Simulation summary

Formula  Symmetry  System  Functional  Remark  Result
Sr2MgAg  P4/mmm  (110) surface, thickness t = 5.5 Å  PET-OMat-S (machine-learned potential)  -  E_surf 0.36 J m-2
Ta3Cu2  I4/mmm  W_Ta defect (14-fold site), dopant: W, 16.7%  HSE03+SOC  -  electronic density of states near the Fermi level (within about 0.4 eV) 0.436 states/eV per atom
ordered Ba0.5Sr0.5  P-3m1  (10-10) surface, thickness t = 11.0 Å  PBEsol  -  E_surf 0.39 J m-2
ThNiPb  F-43m  -  PBEsol  -  formation energy per atom -0.49 eV/atom
Co11Pb4Si  Pm-3m  -  PBEsol  -  K_0 164 GPa
NbNi2Te2Se  P21/m  -  SCAN+rVV10  doubtful: it includes the strain energy of another functional's geometry  formation energy per atom -0.46 eV/atom
AgSnBi  I4mm  -  HSE06  -  electronic density of states near the Fermi level (within about 0.2 eV) 0.351 states/eV per atom
Ti2ZnO  Cmcm  -  PBEsol  -  K_0 162 GPa
ordered In0.375Ga0.125Al0.5N  Cm  Va_Al[0] defect (site 3 of 4), 32-site supercell  HSE06  -  calculated largest eigenvalue gap in the neighborhood of the Fermi level 1.539 eV; calculated E_gap (HOMO-LUMO) 0.000 eV; total spin magnetic moment of the cell 2.999 μ_B; maximum atom-resolved spin moment 0.505 μ_B
SrCaPtAl  R3m  -  r²SCAN+SOC  -  formation energy per atom -0.71 eV/atom
Cs2PtH4  P42/mnm  Va_H[0] defect (site 2 of 2), 28-site supercell  DD-r²SCANH  -  calculated E_gap (HOMO-LUMO) 3.016 eV; total spin magnetic moment of the cell 1 μ_B; maximum atom-resolved spin moment 0.328 μ_B
PtNi8  I4/mmm  -  EV93  -  electronic density of states near the Fermi level (within about 0.2 eV) 1.555 states/eV per atom; spin polarization near E_F -78.33 %; maximum atom-resolved spin moment 0.702 μ_B